{"compound": "AlGaP2", "space_group": "No. 115", "system": "-2.4% equibiaxial strain in (100), other strain components zero", "method": "PET-OMat-S (machine-learned potential)", "ΔE vs. the undeformed cell [meV per atom]": 15.15, "mean biaxial stress (tension positive) [GPa]": -5.076}
{"compound": "HfZr3O8", "space_group": "Pmm2", "system": "+1% biaxial strain in the (001) plane", "method": "PBE", "ΔE vs. the undeformed cell [meV per atom]": 3.854, "mean biaxial stress (tension positive) [GPa]": 5.429}
{"compound": "Mg2ZnO3", "space_group": "P-6m2", "system": "+1.2% uniaxial strain along [1-100]", "method": "rigid-ion Morse (force field)", "ΔE vs. the undeformed cell [meV per atom]": 0.284, "tension-positive uniaxial stress [GPa]": 0.710}
{"compound": "Mn5SbO12", "space_group": "No. 12", "system": "+2.4% biaxial strain parallel to (001)", "method": "PBE+D3(BJ)", "remark": "doubtful", "ΔE vs. the undeformed cell [meV per atom]": 14.17}
{"compound": "MoWS4", "system": "freestanding sheet, under an in-plane biaxial strain of +1%", "method": "MACE-MPA-0+D3(BJ) (machine-learned potential)", "ΔE vs. the undeformed cell [meV per atom]": 3.491, "mean normal membrane stress (tension positive) [N/m]": 1.881}
{"compound": "HfZrTi2O8", "space_group": "P422", "system": "-4.5% uniaxial strain along [110], other dimensions held", "method": "PBEsol", "ΔE vs. the undeformed cell [meV per atom]": 23.35, "tension-positive uniaxial stress [GPa]": -16.19}
{"compound": "Cu2NiCo3", "space_group": "No. 8", "system": "-2% uniaxial deformation along [010]", "method": "EAM (force field)", "ΔE vs. the undeformed cell [meV per atom]": 2.874, "tension-positive uniaxial stress [GPa]": -4.259}
{"compound": "Cu2Ni2Co", "space_group": "No. 166", "system": "-1% biaxial strain parallel to (0001)", "method": "PET-OMat-S (machine-learned potential)", "ΔE vs. the undeformed cell [meV per atom]": 2.623, "mean biaxial stress (tension positive) [GPa]": -3.870}
{"compound": "Ga2TeSe", "space_group": "No. 69", "system": "+1% biaxial strain parallel to (001)", "method": "PBE", "ΔE vs. the undeformed cell [meV per atom]": 0.917, "mean biaxial stress (tension positive) [GPa]": 0.649}
{"compound": "Ga2InScO6", "space_group": "No. 146", "system": "+1% biaxial strain parallel to (0001)", "method": "MACE-MPA-0+D3(BJ) (machine-learned potential)", "ΔE vs. the undeformed cell [meV per atom]": 2.485, "mean biaxial stress (tension positive) [GPa]": 3.581}
{"compound": "RbF", "space_group": "No. 225", "system": "+2% uniaxial deformation along [110]", "method": "PBE", "ΔE vs. the undeformed cell [meV per atom]": 0.989, "tension-positive uniaxial stress [GPa]": 0.693}
{"compound": "BiSbSeTe2", "system": "freestanding sheet, under an in-plane biaxial strain of +2%", "method": "PET-OMAD-S (machine-learned potential)", "ΔE vs. the undeformed cell [meV per atom]": 4.695, "mean normal membrane stress (tension positive) [N/m]": 1.179}
{"compound": "InTi", "space_group": "No. 123", "system": "-0.75% uniaxial deformation along [100]", "method": "SevenNet-0 (machine-learned potential)", "ΔE vs. the undeformed cell [meV per atom]": 0.069, "tension-positive uniaxial stress [GPa]": -0.150}
{"compound": "GeSi5N8", "space_group": "Pm", "system": "+0.75% biaxial strain in the (001) plane", "method": "GFN1-xTB (tight binding)", "ΔE vs. the undeformed cell [meV per atom]": 1.292, "mean biaxial stress (tension positive) [GPa]": 2.370}
{"compound": "Zr3Hf2S10", "system": "freestanding sheet, under an in-plane biaxial strain of +2.4%", "method": "r2SCAN", "ΔE vs. the undeformed cell [meV per atom]": 13.76, "mean normal membrane stress (tension positive) [N/m]": 2.206}
{"compound": "alpha-quartz SiO2", "system": "+2.4% biaxial strain parallel to (0001)", "method": "Tersoff (force field)", "ΔE vs. the undeformed cell [meV per atom]": 5.173, "mean biaxial stress (tension positive) [GPa]": 2.517}
{"compound": "GaInN2", "space_group": "No. 8", "system": "+0.8% uniaxial deformation along [100]", "method": "GFN1-xTB (tight binding)", "ΔE vs. the undeformed cell [meV per atom]": 0.332, "tension-positive uniaxial stress [GPa]": 0.846}
{"compound": "zincblende InSb", "space_group": "No. 216", "system": "+2% [110] uniaxial strain, lateral dimensions fixed", "method": "WC", "ΔE vs. the undeformed cell [meV per atom]": 2.372, "tension-positive uniaxial stress [GPa]": 1.459}
{"compound": "Ba2ZrSnO6", "space_group": "Fm-3m", "system": "-1% biaxial strain in the (001) plane", "method": "PET-OMat-S (machine-learned potential)", "ΔE vs. the undeformed cell [meV per atom]": 2.802, "mean biaxial stress (tension positive) [GPa]": -3.056}
{"compound": "GaAl3N4", "space_group": "No. 221", "system": "+0.75% biaxial strain parallel to (001)", "method": "PBE", "ΔE vs. the undeformed cell [meV per atom]": 1.228, "mean biaxial stress (tension positive) [GPa]": 3.001}
{"compound": "cubic perovskite NiKF3", "system": "+2.4% [110] uniaxial strain, lateral dimensions fixed", "method": "PET-OMat-S (machine-learned potential)", "ΔE vs. the undeformed cell [meV per atom]": 2.864, "tension-positive uniaxial stress [GPa]": 2.796}
{"compound": "SnSi3C4", "space_group": "No. 215", "system": "-1.6% uniaxial deformation along [111]", "method": "GFN1-xTB (tight binding)", "ΔE vs. the undeformed cell [meV per atom]": 3.381, "tension-positive uniaxial stress [GPa]": -5.817}
{"compound": "SnSiO4", "space_group": "No. 65", "system": "+1% biaxial strain parallel to (010)", "method": "rigid-ion Morse (force field)", "ΔE vs. the undeformed cell [meV per atom]": 4.210, "mean biaxial stress (tension positive) [GPa]": 6.560}
{"compound": "Ge3Si", "space_group": "No. 12", "system": "-1.6% biaxial strain parallel to (100)", "method": "PET-OMAD-S (machine-learned potential)", "ΔE vs. the undeformed cell [meV per atom]": 5.629, "mean biaxial stress (tension positive) [GPa]": -2.627}